DFT results

Compound & Space group & Functional & Result \\
\hline
SrMnGa2O6 & C2/c & PET-OMat, harmonic, on a structure that the potential relaxed and DFT didn't & lowest optical phonon at Γ (negative if imaginary) by a learned potential 63 cm⁻¹; highest phonon at Γ without the LO shift by a learned potential 762 cm⁻¹; lowest phonon among the waves that double the cell (negative if imaginary) by a learned potential 35 cm⁻¹; most imaginary phonon (negative, or 0 if there is none) by a learned potential 0 cm⁻¹; top of the phonon spectrum by a learned potential 765 cm⁻¹; mean phonon frequency by a learned potential 349 cm⁻¹ \\
O$_7$PTmW & P2$_1$ & PET-OMat, harmonic, on a structure that the potential relaxed and DFT didn't & lowest optical phonon at Γ (negative if imaginary) by a learned potential 27 cm⁻¹; highest phonon at Γ without the LO shift by a learned potential 1053 cm⁻¹; lowest phonon among the waves that double the cell (negative if imaginary) by a learned potential 12 cm⁻¹; most imaginary phonon (negative, or 0 if there is none) by a learned potential 0 cm⁻¹; top of the phonon spectrum by a learned potential 1118 cm⁻¹; mean phonon frequency by a learned potential 432 cm⁻¹ \\
As$_5$MoTi$_2$ & C2/m & PET-MAD, harmonic, on a structure that the potential relaxed and DFT didn't & lowest optical phonon at Γ (negative if imaginary) by a learned potential 67 cm⁻¹; highest phonon at Γ without the LO shift by a learned potential 303 cm⁻¹; lowest phonon among the waves that double the cell (negative if imaginary) by a learned potential 31 cm⁻¹; most imaginary phonon (negative, or 0 if there is none) by a learned potential 0 cm⁻¹; top of the phonon spectrum by a learned potential 303 cm⁻¹; mean phonon frequency by a learned potential 180 cm⁻¹ \\
Ba2Mg3O5 & Cmcm & PET-MAD, harmonic, on a structure that the potential relaxed and DFT didn't & lowest optical phonon at Γ (negative if imaginary) by a learned potential -43 cm⁻¹; highest phonon at Γ without the LO shift by a learned potential 651 cm⁻¹; lowest phonon among the waves that double the cell (negative if imaginary) by a learned potential -48 cm⁻¹; most imaginary phonon (negative, or 0 if there is none) by a learned potential -48 cm⁻¹; top of the phonon spectrum by a learned potential 663 cm⁻¹ \\
CaHfO & Pmmn & PET-MAD, harmonic, on a structure that the potential relaxed and DFT didn't & lowest optical phonon at Γ (negative if imaginary) by a learned potential 21 cm⁻¹; highest phonon at Γ without the LO shift by a learned potential 611 cm⁻¹; lowest phonon among the waves that double the cell (negative if imaginary) by a learned potential 10 cm⁻¹; most imaginary phonon (negative, or 0 if there is none) by a learned potential 0 cm⁻¹; top of the phonon spectrum by a learned potential 611 cm⁻¹; mean phonon frequency by a learned potential 225 cm⁻¹ \\
tricopper silicide & I4/mmm & PET-MAD, harmonic, on a structure that the potential relaxed and DFT didn't & lowest optical phonon at Γ (negative if imaginary) by a learned potential 148 cm⁻¹; highest phonon at Γ without the LO shift by a learned potential 276 cm⁻¹; lowest phonon among the waves that double the cell (negative if imaginary) by a learned potential 100 cm⁻¹; most imaginary phonon (negative, or 0 if there is none) by a learned potential 0 cm⁻¹; top of the phonon spectrum by a learned potential 303 cm⁻¹; mean phonon frequency by a learned potential 192 cm⁻¹ \\
InN$_5$Zr$_3$ & Cmcm & PET-MAD, harmonic, on a structure that the potential relaxed and DFT didn't & lowest optical phonon at Γ (negative if imaginary) by a learned potential 55 cm⁻¹; highest phonon at Γ without the LO shift by a learned potential 709 cm⁻¹; lowest phonon among the waves that double the cell (negative if imaginary) by a learned potential 36 cm⁻¹; most imaginary phonon (negative, or 0 if there is none) by a learned potential 0 cm⁻¹; top of the phonon spectrum by a learned potential 715 cm⁻¹; mean phonon frequency by a learned potential 350 cm⁻¹ \\
BaO$_5$Sn$_2$ & Cmmm & PET-MAD, harmonic, on a structure that the potential relaxed and DFT didn't & lowest optical phonon at Γ (negative if imaginary) by a learned potential 111 cm⁻¹; highest phonon at Γ without the LO shift by a learned potential 697 cm⁻¹; lowest phonon among the waves that double the cell (negative if imaginary) by a learned potential 40 cm⁻¹; most imaginary phonon (negative, or 0 if there is none) by a learned potential 0 cm⁻¹; top of the phonon spectrum by a learned potential 783 cm⁻¹; mean phonon frequency by a learned potential 321 cm⁻¹ \\
FSbSr$_2$ & P4/nmm & PET-MAD, harmonic, on a structure that the potential relaxed and DFT didn't & lowest optical phonon at Γ (negative if imaginary) by a learned potential 53 cm⁻¹; highest phonon at Γ without the LO shift by a learned potential 304 cm⁻¹; lowest phonon among the waves that double the cell (negative if imaginary) by a learned potential 26 cm⁻¹; most imaginary phonon (negative, or 0 if there is none) by a learned potential 0 cm⁻¹; top of the phonon spectrum by a learned potential 346 cm⁻¹; mean phonon frequency by a learned potential 137 cm⁻¹ \\
Mo$_2$NW & C2/m & PET-MAD, harmonic, on a structure that the potential relaxed and DFT didn't & lowest optical phonon at Γ (negative if imaginary) by a learned potential 15 cm⁻¹; highest phonon at Γ without the LO shift by a learned potential 584 cm⁻¹; lowest phonon among the waves that double the cell (negative if imaginary) by a learned potential -243 cm⁻¹; most imaginary phonon (negative, or 0 if there is none) by a learned potential -243 cm⁻¹; top of the phonon spectrum by a learned potential 646 cm⁻¹ \\
Bi2RuO7 & Cmcm & PET-MAD, harmonic, on a structure that the potential relaxed and DFT didn't & lowest optical phonon at Γ (negative if imaginary) by a learned potential 53 cm⁻¹; highest phonon at Γ without the LO shift by a learned potential 987 cm⁻¹; lowest phonon among the waves that double the cell (negative if imaginary) by a learned potential 16 cm⁻¹; most imaginary phonon (negative, or 0 if there is none) by a learned potential 0 cm⁻¹; top of the phonon spectrum by a learned potential 987 cm⁻¹; mean phonon frequency by a learned potential 321 cm⁻¹ \\
GdIrO$_3$ & Cmcm & PET-OMat, harmonic, on a structure that the potential relaxed and DFT didn't & lowest optical phonon at Γ (negative if imaginary) by a learned potential 79 cm⁻¹; highest phonon at Γ without the LO shift by a learned potential 618 cm⁻¹; lowest phonon among the waves that double the cell (negative if imaginary) by a learned potential 45 cm⁻¹; most imaginary phonon (negative, or 0 if there is none) by a learned potential 0 cm⁻¹; top of the phonon spectrum by a learned potential 625 cm⁻¹; mean phonon frequency by a learned potential 327 cm⁻¹ \\
HTlV & P4/nmm & PET-OMat, harmonic, on a structure that the potential relaxed and DFT didn't & lowest optical phonon at Γ (negative if imaginary) by a learned potential -9 cm⁻¹; highest phonon at Γ without the LO shift by a learned potential 1589 cm⁻¹; lowest phonon among the waves that double the cell (negative if imaginary) by a learned potential -9 cm⁻¹; most imaginary phonon (negative, or 0 if there is none) by a learned potential -9 cm⁻¹; top of the phonon spectrum by a learned potential 1589 cm⁻¹ \\
AgScMoO5 & Cmce & PET-MAD, harmonic, on a structure that the potential relaxed and DFT didn't & lowest optical phonon at Γ (negative if imaginary) by a learned potential -24 cm⁻¹; highest phonon at Γ without the LO shift by a learned potential 948 cm⁻¹; lowest phonon among the waves that double the cell (negative if imaginary) by a learned potential -10 cm⁻¹; most imaginary phonon (negative, or 0 if there is none) by a learned potential -24 cm⁻¹; top of the phonon spectrum by a learned potential 967 cm⁻¹ \\
Ni$_3$PdSb$_3$ & Cmcm & a learned potential, harmonic, on a structure that the potential relaxed and DFT didn't & lowest optical phonon at Γ (negative if imaginary) by a learned potential -27 cm⁻¹; highest phonon at Γ without the LO shift by a learned potential 274 cm⁻¹; lowest phonon among the waves that double the cell (negative if imaginary) by a learned potential -36 cm⁻¹; most imaginary phonon (negative, or 0 if there is none) by a learned potential -36 cm⁻¹; top of the phonon spectrum by a learned potential 274 cm⁻¹ \\
Ge$_2$Se$_5$Si$_3$ & C222 & PET-MAD, harmonic, on a structure that the potential relaxed and DFT didn't & lowest optical phonon at Γ (negative if imaginary) by a learned potential -9 cm⁻¹; highest phonon at Γ without the LO shift by a learned potential 528 cm⁻¹; lowest phonon among the waves that double the cell (negative if imaginary) by a learned potential -9 cm⁻¹; top of the phonon spectrum by a learned potential 528 cm⁻¹ \\
CoMnO$_5$Y & C2/c & PET-OMat, harmonic, on a structure that the potential relaxed and DFT didn't & lowest optical phonon at Γ (negative if imaginary) by a learned potential 65 cm⁻¹; highest phonon at Γ without the LO shift by a learned potential 692 cm⁻¹; lowest phonon among the waves that double the cell (negative if imaginary) by a learned potential 56 cm⁻¹; most imaginary phonon (negative, or 0 if there is none) by a learned potential 0 cm⁻¹; top of the phonon spectrum by a learned potential 693 cm⁻¹; mean phonon frequency by a learned potential 389 cm⁻¹ \\
BaO$_5$Ru$_2$ & R3m & PET-OMat, harmonic, on a structure that the potential relaxed and DFT didn't & lowest optical phonon at Γ (negative if imaginary) by a learned potential 57 cm⁻¹; highest phonon at Γ without the LO shift by a learned potential 678 cm⁻¹; lowest phonon among the waves that double the cell (negative if imaginary) by a learned potential 26 cm⁻¹; most imaginary phonon (negative, or 0 if there is none) by a learned potential 0 cm⁻¹; top of the phonon spectrum by a learned potential 678 cm⁻¹; mean phonon frequency by a learned potential 316 cm⁻¹ \\
InSb$_4$ScSr$_3$ & Pnnm & PET-MAD, harmonic, on a structure that the potential relaxed and DFT didn't & lowest optical phonon at Γ (negative if imaginary) by a learned potential 22 cm⁻¹; highest phonon at Γ without the LO shift by a learned potential 216 cm⁻¹; lowest phonon among the waves that double the cell (negative if imaginary) by a learned potential 13 cm⁻¹; most imaginary phonon (negative, or 0 if there is none) by a learned potential 0 cm⁻¹; top of the phonon spectrum by a learned potential 216 cm⁻¹; mean phonon frequency by a learned potential 110 cm⁻¹ \\
Sc4AlN5 & I4/m & PET-MAD, harmonic, on a structure that the potential relaxed and DFT didn't & lowest optical phonon at Γ (negative if imaginary) by a learned potential 80 cm⁻¹; highest phonon at Γ without the LO shift by a learned potential 607 cm⁻¹; lowest phonon among the waves that double the cell (negative if imaginary) by a learned potential 76 cm⁻¹; most imaginary phonon (negative, or 0 if there is none) by a learned potential 0 cm⁻¹; top of the phonon spectrum by a learned potential 723 cm⁻¹; mean phonon frequency by a learned potential 387 cm⁻¹ \\
AgFeO$_4$Se & P2$_1$/c & PET-OMat, harmonic, on a structure that the potential relaxed and DFT didn't & lowest optical phonon at Γ (negative if imaginary) by a learned potential 37 cm⁻¹; highest phonon at Γ without the LO shift by a learned potential 739 cm⁻¹; lowest phonon among the waves that double the cell (negative if imaginary) by a learned potential 21 cm⁻¹; most imaginary phonon (negative, or 0 if there is none) by a learned potential 0 cm⁻¹; top of the phonon spectrum by a learned potential 739 cm⁻¹; mean phonon frequency by a learned potential 304 cm⁻¹ \\
S$_5$SbScSn & P2$_1$/m & PET-MAD, harmonic, on a structure that the potential relaxed and DFT didn't & lowest optical phonon at Γ (negative if imaginary) by a learned potential 15 cm⁻¹; highest phonon at Γ without the LO shift by a learned potential 359 cm⁻¹; lowest phonon among the waves that double the cell (negative if imaginary) by a learned potential 7 cm⁻¹; most imaginary phonon (negative, or 0 if there is none) by a learned potential 0 cm⁻¹; top of the phonon spectrum by a learned potential 368 cm⁻¹; mean phonon frequency by a learned potential 200 cm⁻¹ \\
Ca$_2$OSe & Pmmn & PET-MAD, harmonic, on a structure that the potential relaxed and DFT didn't & lowest optical phonon at Γ (negative if imaginary) by a learned potential 76 cm⁻¹; highest phonon at Γ without the LO shift by a learned potential 418 cm⁻¹; lowest phonon among the waves that double the cell (negative if imaginary) by a learned potential 45 cm⁻¹; most imaginary phonon (negative, or 0 if there is none) by a learned potential 0 cm⁻¹; top of the phonon spectrum by a learned potential 538 cm⁻¹; mean phonon frequency by a learned potential 221 cm⁻¹ \\
C$_3$GaN$_5$ & Pmmn & PET-MAD, harmonic, on a structure that the potential relaxed and DFT didn't & lowest optical phonon at Γ (negative if imaginary) by a learned potential 23 cm⁻¹; highest phonon at Γ without the LO shift by a learned potential 1656 cm⁻¹; lowest phonon among the waves that double the cell (negative if imaginary) by a learned potential 8 cm⁻¹; most imaginary phonon (negative, or 0 if there is none) by a learned potential 0 cm⁻¹; top of the phonon spectrum by a learned potential 1670 cm⁻¹; mean phonon frequency by a learned potential 726 cm⁻¹ \\
barium dimolybdate & Cmc2$_1$ & a learned potential, harmonic, on a structure that the potential relaxed and DFT didn't & lowest optical phonon at Γ (negative if imaginary) by a learned potential 26 cm⁻¹; highest phonon at Γ without the LO shift by a learned potential 963 cm⁻¹; lowest phonon among the waves that double the cell (negative if imaginary) by a learned potential 7 cm⁻¹; most imaginary phonon (negative, or 0 if there is none) by a learned potential 0 cm⁻¹; top of the phonon spectrum by a learned potential 981 cm⁻¹; mean phonon frequency by a learned potential 374 cm⁻¹ \\
Au$_2$MoO$_6$Ru & P3 & PET-OMat, harmonic, on a structure that the potential relaxed and DFT didn't & lowest optical phonon at Γ (negative if imaginary) by a learned potential 17 cm⁻¹; highest phonon at Γ without the LO shift by a learned potential 931 cm⁻¹; lowest phonon among the waves that double the cell (negative if imaginary) by a learned potential 7 cm⁻¹; most imaginary phonon (negative, or 0 if there is none) by a learned potential 0 cm⁻¹; top of the phonon spectrum by a learned potential 944 cm⁻¹; mean phonon frequency by a learned potential 321 cm⁻¹ \\
Pt3P4 & Cc & PET-MAD, harmonic, on a structure that the potential relaxed and DFT didn't & lowest optical phonon at Γ (negative if imaginary) by a learned potential 19 cm⁻¹; highest phonon at Γ without the LO shift by a learned potential 475 cm⁻¹; lowest phonon among the waves that double the cell (negative if imaginary) by a learned potential -15 cm⁻¹; most imaginary phonon (negative, or 0 if there is none) by a learned potential -15 cm⁻¹; top of the phonon spectrum by a learned potential 477 cm⁻¹ \\
CrIn$_2$O$_3$ & P-3 & PET-OMat, harmonic, on a structure that the potential relaxed and DFT didn't & lowest optical phonon at Γ (negative if imaginary) by a learned potential 12 cm⁻¹; highest phonon at Γ without the LO shift by a learned potential 634 cm⁻¹; lowest phonon among the waves that double the cell (negative if imaginary) by a learned potential 4 cm⁻¹; most imaginary phonon (negative, or 0 if there is none) by a learned potential 0 cm⁻¹; top of the phonon spectrum by a learned potential 634 cm⁻¹; mean phonon frequency by a learned potential 303 cm⁻¹ \\
Pt3S2 & Pmmm & PET-MAD, harmonic, on a structure that the potential relaxed and DFT didn't & lowest optical phonon at Γ (negative if imaginary) by a learned potential 4 cm⁻¹; highest phonon at Γ without the LO shift by a learned potential 473 cm⁻¹; lowest phonon among the waves that double the cell (negative if imaginary) by a learned potential 2 cm⁻¹; most imaginary phonon (negative, or 0 if there is none) by a learned potential 0 cm⁻¹; top of the phonon spectrum by a learned potential 473 cm⁻¹; mean phonon frequency by a learned potential 218 cm⁻¹ \\
GeNi$_2$O$_5$Zn & P2$_1$/m & PET-OMat, harmonic, on a structure that the potential relaxed and DFT didn't & lowest optical phonon at Γ (negative if imaginary) by a learned potential 67 cm⁻¹; highest phonon at Γ without the LO shift by a learned potential 660 cm⁻¹; lowest phonon among the waves that double the cell (negative if imaginary) by a learned potential 33 cm⁻¹; most imaginary phonon (negative, or 0 if there is none) by a learned potential 0 cm⁻¹; top of the phonon spectrum by a learned potential 670 cm⁻¹; mean phonon frequency by a learned potential 345 cm⁻¹ \\
Zn2O(CN2) & Pmn21 & PET-MAD, harmonic, on a structure that the potential relaxed and DFT didn't & lowest optical phonon at Γ (negative if imaginary) by a learned potential 65 cm⁻¹; highest phonon at Γ without the LO shift by a learned potential 2172 cm⁻¹; lowest phonon among the waves that double the cell (negative if imaginary) by a learned potential 39 cm⁻¹; most imaginary phonon (negative, or 0 if there is none) by a learned potential 0 cm⁻¹; top of the phonon spectrum by a learned potential 2252 cm⁻¹; mean phonon frequency by a learned potential 480 cm⁻¹ \\
CaF$_2$P$_2$Pt$_3$ & C2/m & PET-MAD, harmonic, on a structure that the potential relaxed and DFT didn't & lowest optical phonon at Γ (negative if imaginary) by a learned potential 7 cm⁻¹; highest phonon at Γ without the LO shift by a learned potential 450 cm⁻¹; lowest phonon among the waves that double the cell (negative if imaginary) by a learned potential -32 cm⁻¹; most imaginary phonon (negative, or 0 if there is none) by a learned potential -32 cm⁻¹; top of the phonon spectrum by a learned potential 466 cm⁻¹ \\